## freestanding Hf0.5Zr0.5O2 membrane with (101) faces and 6 cation layers, derived from the tetragonal P42/nmc polymorph, indexed with a 3.6 × 3.6 × 5.2 Å unit cell, Hf and Zr alternating plane by plane, unpassivated faces, 2 Sm at Hf sites plus 1 vacant O site per 45 Å² cell, dopants in the next-to-outermost cation layer
one-shot HSE06 on r²SCAN+rVV10 orbitals and geometries results
remark: the same calculation in r2SCAN+rVV10 missed its lab check; the doped film is only metastable with the dopants in the middle; includes a rearrangement of a face with the dopants in the middle
segregation energy from the film center, negative if favorable: -0.523 eV per Sm